Relaxed structures from a DFT study of these cases:
- Ba5Sn4O13 (I4/mmm)
- Ruddlesden-Popper Ba5Sn4O13; stress-free
- perovskite BaSnO3; stress-free
- rock-salt BaO; stress-free

They can include metastable forms, forms that only their symmetry keeps from distorting, and reference structures, such as a clean host or a free molecule. Many lattices were held, and may come from another functional. Learned potentials proposed many of the starting structures, and made any amorphous part.

A crystal, started in the Ruddlesden–Popper n = 4 structure (Ba5Sn4O13), relaxed in PBEsol with the lattice free:
{"group": "I4/mmm", "cell": {"a": 4.132, "c": 37.882}, "sites": [["Ba", "2a", 0, 0, 0], ["Ba", "4e", 0, 0, 0.1081], ["Ba", "4e", 0, 0, 0.2133], ["O", "2b", 0, 0, 0.5], ["O", "4e", 0, 0, 0.2822], ["O", "4e", 0, 0, 0.3913], ["O", "8g", 0, 0.5, 0.0543], ["O", "8g", 0, 0.5, 0.1626], ["Sn", "4e", 0, 0, 0.3366], ["Sn", "4e", 0, 0, 0.4456]]}

A crystal, started in the Ruddlesden–Popper n = 4 structure (Ba5Sn4O13), relaxed in r2SCAN+rVV10 with the lattice free:
{"group": "I4/mmm", "cell": {"a": 4.129, "c": 37.989}, "sites": [["Ba", "2a", 0, 0, 0], ["Ba", "4e", 0, 0, 0.1079], ["Ba", "4e", 0, 0, 0.2134], ["O", "2b", 0, 0, 0.5], ["O", "4e", 0, 0, 0.2829], ["O", "4e", 0, 0, 0.3916], ["O", "8g", 0, 0.5, 0.0541], ["O", "8g", 0, 0.5, 0.1622], ["Sn", "4e", 0, 0, 0.3371], ["Sn", "4e", 0, 0, 0.4458]]}

A crystal, started in the Ruddlesden–Popper n = 4 structure (Ba5Sn4O13), relaxed in LDA with the lattice free:
{"group": "I4/mmm", "cell": {"a": 4.093, "c": 37.554}, "sites": [["Ba", "2a", 0, 0, 0], ["Ba", "4e", 0, 0, 0.1082], ["Ba", "4e", 0, 0, 0.2135], ["O", "2b", 0, 0, 0.5], ["O", "4e", 0, 0, 0.2821], ["O", "4e", 0, 0, 0.3913], ["O", "8g", 0, 0.5, 0.0543], ["O", "8g", 0, 0.5, 0.1625], ["Sn", "4e", 0, 0, 0.3366], ["Sn", "4e", 0, 0, 0.4456]]}
